DFT results

Within r2SCAN, Mn2PdN (R-3m) is found to have a resistivity times mean free path along worst axis of 35.1 ×10⁻¹⁶ Ω m².
LaCo2Ga2 (Fmmm) was studied in r2SCAN, where its resistivity times mean free path along worst axis equals 54.3 ×10⁻¹⁶ Ω m².
Y3CS2 (C2/m) was studied in r2SCAN, where its resistivity times mean free path along worst axis equals 26.7 ×10⁻¹⁶ Ω m².
Within r²SCAN+rVV10, La7SiBi2N2 (I4/mmm) is found to have a resistivity times mean free path along worst axis of 80.2 ×10⁻¹⁶ Ω m².